Crystal & System & Functional & Remark & Relative energy E$_{rel}$ (zero at the mean of the two neighboring charge states, positive for a never-stable form) [eV] \\
\hline
amorphous InGaZnO4 of low density (5.53 g/cm³) & O vacancy (charge +1; the missing O was bonded to 3 In and 1 Ga; nearest metals In at 1.7 Å, Ga at 2.0 Å, In at 2.5 Å, In at 2.5 Å and Zn at 3.3 Å) & HSE06 & not checked against measurements; a learned potential made the glass & 0.67 \\
a-InGaZnO (In:Ga:Zn = 2:1:1) & O vacancy (charge +1; the missing O was bonded to 3 In and 1 Zn; nearest metals In at 1.9 Å, Zn at 2.2 Å, In at 2.3 Å, In at 2.4 Å and Ga at 3.3 Å) & HSE06 & not checked against measurements; a learned potential made the glass & 1.20 \\
amorphous gallium zinc oxide with an atomic Ga:Zn ratio of 1:1 & O vacancy (charge +1; the missing O was bonded to 1 Ga and 3 Zn; nearest metals Zn at 1.6 Å, Zn at 1.7 Å, Zn at 2.4 Å, Ga at 3.1 Å and Ga at 3.3 Å) & HSE06 & not checked against measurements; a learned potential made the glass & 0.44 \\
amorphous gallium zinc oxide with an atomic Ga:Zn ratio of 5:1 & O vacancy (charge +1; the missing O was bonded to 3 Ga; nearest metals Ga at 1.7 Å, Ga at 1.8 Å, Ga at 2.3 Å, Ga at 3.4 Å and Ga at 3.4 Å) & HSE06 & not checked against measurements; a learned potential made the glass & 0.75 \\